DFT results

Formula & Symmetry & Method & Result \\
\hline
SrNiRhSb2 & P4/nmm & DFT-r2SCAN & modulus of the nickel nuclear quadrupole coupling e²Qq/h 2.11 MHz; maximum nickel nuclear quadrupole resonance (NQR) frequency 1.05 MHz; EFG tensor eigenvalue V$_{zz}$ for Rh -4.02 ×10²¹ V/m²; (V$_{xx}$ − V$_{yy}$)/V$_{zz}$ at the Rh site 0.00 \\
orthorhombic F$_{2}$IO$_{2}$Rb & Pca2$_{1}$ & DFT-r2SCAN & modulus of the iodine nuclear quadrupole coupling e²Qq/h 1131 MHz; maximum iodine nuclear quadrupole resonance (NQR) frequency 304 MHz \\
Rb2MgPu2Se6 & C2/m & r2SCAN+rVV10 & modulus of the magnesium nuclear quadrupole coupling e²Qq/h 0.688 MHz; maximum magnesium nuclear quadrupole resonance (NQR) frequency 0.202 MHz \\
orthorhombic NbS$_{2}$V & Pnma & DFT-r2SCAN & modulus of the vanadium nuclear quadrupole coupling e²Qq/h 4.87 MHz; maximum vanadium nuclear quadrupole resonance (NQR) frequency 1.01 MHz \\
BaScIn2 & P4/mmm & DFT-r2SCAN & modulus of the scandium nuclear quadrupole coupling e²Qq/h 13.4 MHz; maximum scandium nuclear quadrupole resonance (NQR) frequency 2.86 MHz; EFG tensor eigenvalue V$_{zz}$ for In -1.85 ×10²¹ V/m²; (V$_{xx}$ − V$_{yy}$)/V$_{zz}$ at the In site 0.00; modulus of the indium nuclear quadrupole coupling e²Qq/h 34.6 MHz; maximum indium nuclear quadrupole resonance (NQR) frequency 5.76 MHz \\
monoclinic Ga$_{2}$IrSc & P2$_{1}$/m & DFT-r2SCAN & modulus of the gallium nuclear quadrupole coupling e²Qq/h 20.4 MHz; maximum gallium nuclear quadrupole resonance (NQR) frequency 10.2 MHz \\
K2CoCl2F2 & C2/m & r2SCAN+U & modulus of the cobalt nuclear quadrupole coupling e²Qq/h 103 MHz; maximum cobalt nuclear quadrupole resonance (NQR) frequency 21.7 MHz; EFG tensor eigenvalue V$_{zz}$ for Cl -5.04 ×10²¹ V/m²; (V$_{xx}$ − V$_{yy}$)/V$_{zz}$ at the Cl site 0.61; modulus of the chlorine nuclear quadrupole coupling e²Qq/h 9.95 MHz; maximum chlorine nuclear quadrupole resonance (NQR) frequency 5.28 MHz \\
orthorhombic Ge$_{2}$La$_{4}$N & Cmce & DFT-r2SCAN & modulus of the nitrogen nuclear quadrupole coupling e²Qq/h 1.81 MHz; maximum nitrogen nuclear quadrupole resonance (NQR) frequency 1.36 MHz \\
La2O2Se & P-3m1 & DFT-r2SCAN & modulus of the oxygen nuclear quadrupole coupling e²Qq/h 0.837 MHz; maximum oxygen nuclear quadrupole resonance (NQR) frequency 0.251 MHz; EFG tensor eigenvalue V$_{zz}$ for Se 4.28 ×10²¹ V/m²; (V$_{xx}$ − V$_{yy}$)/V$_{zz}$ at the Se site 0.00 \\
trigonal BiO$_{6}$TeTi & P$\bar{3}$1c & DFT-r2SCAN & modulus of the titanium nuclear quadrupole coupling e²Qq/h 6.89 MHz; maximum titanium nuclear quadrupole resonance (NQR) frequency 1.48 MHz; EFG tensor eigenvalue V$_{zz}$ for Te 2.08 ×10²¹ V/m²; (V$_{xx}$ − V$_{yy}$)/V$_{zz}$ at the Te site 0.00; EFG tensor eigenvalue V$_{zz}$ for O 8.52 ×10²¹ V/m²; (V$_{xx}$ − V$_{yy}$)/V$_{zz}$ at the O site 0.63 \\
tetragonal BiLa$_{2}$N & P4/nmm & r2SCAN+rVV10 & modulus of the nitrogen nuclear quadrupole coupling e²Qq/h 0.680 MHz; maximum nitrogen nuclear quadrupole resonance (NQR) frequency 0.510 MHz \\
Y2NiRuGa4 & Amm2 & DFT-r2SCAN & modulus of the ruthenium nuclear quadrupole coupling e²Qq/h 30.7 MHz; maximum ruthenium nuclear quadrupole resonance (NQR) frequency 8.52 MHz \\
tetragonal Pt$_{2}$RuTa & I4/mmm & DFT-r2SCAN & modulus of the ruthenium nuclear quadrupole coupling e²Qq/h 102 MHz; maximum ruthenium nuclear quadrupole resonance (NQR) frequency 30.6 MHz \\
tetragonal Ga$_{4}$MnPt$_{3}$Sr$_{2}$ & P$\bar{4}$m2 & DFT-r2SCAN & modulus of the manganese nuclear quadrupole coupling e²Qq/h 12.2 MHz; maximum manganese nuclear quadrupole resonance (NQR) frequency 3.57 MHz \\
monoclinic Al$_{2}$MoTi$_{2}$ & C2/m & DFT-r2SCAN & modulus of the molybdenum nuclear quadrupole coupling e²Qq/h 4.13 MHz; maximum molybdenum nuclear quadrupole resonance (NQR) frequency 1.16 MHz; EFG tensor eigenvalue V$_{zz}$ for Al -1.85 ×10²¹ V/m²; (V$_{xx}$ − V$_{yy}$)/V$_{zz}$ at the Al site 0.72; modulus of the aluminum nuclear quadrupole coupling e²Qq/h 6.54 MHz; maximum aluminum nuclear quadrupole resonance (NQR) frequency 1.81 MHz \\
triclinic BiInO$_{8}$Ta$_{2}$ & P$\bar{1}$ & DFT-r2SCAN & modulus of the indium nuclear quadrupole coupling e²Qq/h 114 MHz; maximum indium nuclear quadrupole resonance (NQR) frequency 17.6 MHz \\
orthorhombic AuZnZr & Immm & DFT-r2SCAN & modulus of the zinc nuclear quadrupole coupling e²Qq/h 18.7 MHz; maximum zinc nuclear quadrupole resonance (NQR) frequency 5.57 MHz \\
trigonal BiCl$_{6}$CsV & P312 & r2SCAN+U+rVV10 & modulus of the bismuth nuclear quadrupole coupling e²Qq/h 51.7 MHz; maximum bismuth nuclear quadrupole resonance (NQR) frequency 8.62 MHz; EFG tensor eigenvalue V$_{zz}$ for V 0.098 ×10²¹ V/m²; (V$_{xx}$ − V$_{yy}$)/V$_{zz}$ at the V site 0.00; modulus of the vanadium nuclear quadrupole coupling e²Qq/h 0.123 MHz; maximum vanadium nuclear quadrupole resonance (NQR) frequency 0.026 MHz \\
trigonal Cl$_{6}$InNaSr & P$\bar{3}$1c & r2SCAN+rVV10 & modulus of the strontium nuclear quadrupole coupling e²Qq/h 24.8 MHz; maximum strontium nuclear quadrupole resonance (NQR) frequency 4.13 MHz; EFG tensor eigenvalue V$_{zz}$ for In 0.26 ×10²¹ V/m²; (V$_{xx}$ − V$_{yy}$)/V$_{zz}$ at the In site 0.00; modulus of the indium nuclear quadrupole coupling e²Qq/h 4.85 MHz; maximum indium nuclear quadrupole resonance (NQR) frequency 0.808 MHz \\
monoclinic NH$_{4}$NaMnP$_{2}$O$_{7}$·3H$_{2}$O & Cc & r2SCAN+U & modulus of the manganese nuclear quadrupole coupling e²Qq/h 18.6 MHz; maximum manganese nuclear quadrupole resonance (NQR) frequency 5.01 MHz; EFG tensor eigenvalue V$_{zz}$ for N 0.79 ×10²¹ V/m²; (V$_{xx}$ − V$_{yy}$)/V$_{zz}$ at the N site 0.65; modulus of the nitrogen nuclear quadrupole coupling e²Qq/h 0.388 MHz; maximum nitrogen nuclear quadrupole resonance (NQR) frequency 0.354 MHz \\
tetragonal F$_{2}$InLa$_{2}$ & I4/mmm & DFT-r2SCAN & modulus of the indium nuclear quadrupole coupling e²Qq/h 263 MHz; maximum indium nuclear quadrupole resonance (NQR) frequency 43.9 MHz; EFG tensor eigenvalue V$_{zz}$ for F 1.45 ×10²¹ V/m²; (V$_{xx}$ − V$_{yy}$)/V$_{zz}$ at the F site 0.00 \\
orthorhombic C$_{18}$H$_{12}$ClCu$_{2}$N$_{4}$O$_{2}$ & Ama2 & r2SCAN+rVV10 & modulus of the chlorine nuclear quadrupole coupling e²Qq/h 9.86 MHz; maximum chlorine nuclear quadrupole resonance (NQR) frequency 4.95 MHz \\
monoclinic AlCu$_{2}$GaS$_{2}$Se$_{2}$ & C2 & DFT-r2SCAN & modulus of the sulfur nuclear quadrupole coupling e²Qq/h 10.3 MHz; maximum sulfur nuclear quadrupole resonance (NQR) frequency 5.93 MHz \\
Mg2InBi2 & P4/mbm & r2SCAN+rVV10 & modulus of the indium nuclear quadrupole coupling e²Qq/h 48.3 MHz; maximum indium nuclear quadrupole resonance (NQR) frequency 8.05 MHz; EFG tensor eigenvalue V$_{zz}$ for Bi 48.9 ×10²¹ V/m²; (V$_{xx}$ − V$_{yy}$)/V$_{zz}$ at the Bi site 0.48; modulus of the bismuth nuclear quadrupole coupling e²Qq/h 499 MHz; maximum bismuth nuclear quadrupole resonance (NQR) frequency 81.6 MHz \\
monoclinic Cl$_{9}$Cs$_{3}$CuMn$_{2}$ & C2/m & r2SCAN+U+rVV10 & modulus of the manganese nuclear quadrupole coupling e²Qq/h 15.9 MHz; maximum manganese nuclear quadrupole resonance (NQR) frequency 4.78 MHz \\
tetragonal AlNiPPd$_{4}$ & P4/mmm & DFT-r2SCAN & modulus of the aluminum nuclear quadrupole coupling e²Qq/h 2.40 MHz; maximum aluminum nuclear quadrupole resonance (NQR) frequency 0.721 MHz; EFG tensor eigenvalue V$_{zz}$ for P 0.66 ×10²¹ V/m²; (V$_{xx}$ − V$_{yy}$)/V$_{zz}$ at the P site 0.00 \\
orthorhombic GaHf & Cmcm & DFT-r2SCAN & modulus of the gallium nuclear quadrupole coupling e²Qq/h 10.7 MHz; maximum gallium nuclear quadrupole resonance (NQR) frequency 5.85 MHz \\
SrInGa & Imm2 & DFT-r2SCAN & modulus of the gallium nuclear quadrupole coupling e²Qq/h 5.43 MHz; maximum gallium nuclear quadrupole resonance (NQR) frequency 2.76 MHz \\
rhombohedral Co$_{3}$CuPd$_{2}$Se$_{8}$ & R3m & DFT-r2SCAN & modulus of the cobalt nuclear quadrupole coupling e²Qq/h 22.7 MHz; maximum cobalt nuclear quadrupole resonance (NQR) frequency 4.81 MHz \\
orthorhombic NbO$_{5}$V & Pnma & DFT-r2SCAN & modulus of the vanadium nuclear quadrupole coupling e²Qq/h 1.29 MHz; maximum vanadium nuclear quadrupole resonance (NQR) frequency 0.269 MHz \\
monoclinic CeKNaSe$_{3}$ & P2$_{1}$/m & r2SCAN+rVV10 & modulus of the sodium nuclear quadrupole coupling e²Qq/h 0.339 MHz; maximum sodium nuclear quadrupole resonance (NQR) frequency 0.188 MHz; EFG tensor eigenvalue V$_{zz}$ for Ce 6.67 ×10²¹ V/m²; (V$_{xx}$ − V$_{yy}$)/V$_{zz}$ at the Ce site 0.29 \\
orthorhombic GaGeI & Cmcm & r2SCAN+rVV10 & modulus of the germanium nuclear quadrupole coupling e²Qq/h 13.2 MHz; maximum germanium nuclear quadrupole resonance (NQR) frequency 2.15 MHz; EFG tensor eigenvalue V$_{zz}$ for I -46.2 ×10²¹ V/m²; (V$_{xx}$ − V$_{yy}$)/V$_{zz}$ at the I site 0.29; modulus of the iodine nuclear quadrupole coupling e²Qq/h 769 MHz; maximum iodine nuclear quadrupole resonance (NQR) frequency 227 MHz \\